G0W0 with the Bethe-Salpeter equation (from r2SCAN) gives spinel ZnGa2O4 (space group Fd-3m, no. 227) a lowest G₀W₀-BSE excitation energy at Q = 0 of 5.08 eV and a calculated binding energy of the exciton associated with the optical gap of 0.24 eV. G0W0 with the Bethe-Salpeter equation (from r2SCAN) gives Zr3GeO8 (space group I-42m, no. 121) a lowest G₀W₀-BSE excitation energy at Q = 0 of 5.69 eV and a calculated binding energy of the exciton associated with the optical gap of 0.69 eV. G0W0 with the Bethe-Salpeter equation (from r2SCAN) predicts that Sr2PbO4 (space group Pbam) has a lowest G₀W₀-BSE excitation energy at Q = 0 of 2.86 eV and a calculated binding energy of the exciton associated with the optical gap of 0.34 eV. G0W0 with the Bethe-Salpeter equation (from r2SCAN) predicts that ThTa2O7 (space group Imma, no. 74) has a lowest G₀W₀-BSE excitation energy at Q = 0 of 4.78 eV and a calculated binding energy of the exciton associated with the optical gap of 0.70 eV. G0W0 with the Bethe-Salpeter equation (from r2SCAN) gives RbVO3 (space group Pbcm, no. 57) a lowest G₀W₀-BSE excitation energy at Q = 0 of 3.48 eV. G0W0 with the Bethe-Salpeter equation (from r2SCAN) predicts that β-Si3N4 has a lowest G₀W₀-BSE excitation energy at Q = 0 of 6.52 eV and a calculated binding energy of the exciton associated with the optical gap of 0.46 eV. G0W0 with the Bethe-Salpeter equation (from r2SCAN) gives CdI2-type SiS2 (space group P-3m1) a lowest G₀W₀-BSE excitation energy at Q = 0 of 3.11 eV and a calculated binding energy of the exciton associated with the optical gap of 0.21 eV. G0W0 with the Bethe-Salpeter equation (from r2SCAN) predicts that BiIn(BO3)2 (space group C2, no. 5) has a lowest G₀W₀-BSE excitation energy at Q = 0 of 5.43 eV and a calculated binding energy of the exciton associated with the optical gap of 0.89 eV. G0W0 with the Bethe-Salpeter equation (from r2SCAN) gives Li2ZrTeO6 (space group R3) a lowest G₀W₀-BSE excitation energy at Q = 0 of 5.00 eV and a calculated binding energy of the exciton associated with the optical gap of 0.94 eV. G0W0 with the Bethe-Salpeter equation (from r2SCAN) gives BaSb2B2O7 (space group R32, no. 155) a lowest G₀W₀-BSE excitation energy at Q = 0 of 4.42 eV and a calculated binding energy of the exciton associated with the optical gap of 0.61 eV. G0W0 with the Bethe-Salpeter equation (from r2SCAN) predicts that CaSnO3 (space group Pnma) has a lowest G₀W₀-BSE excitation energy at Q = 0 of 4.56 eV and a calculated binding energy of the exciton associated with the optical gap of 0.32 eV.